Computed values

Compound & Symmetry & System & Method & Average DOS within approximately ±0.4 eV of the Fermi level [states/eV per atom] & Near-E$_{F}$ spin polarization [%] & Largest single-site spin moment (m$_{max}$) [Bohr magnetons] \\
\hline
AlFeSr$_{2}$O$_{6}$ & #123 & neutral vacancy on the strontium sublattice (VSr), supercell of 40 atoms & GGA-PBEsol & 0.463 & -12.44 & 2.286 \\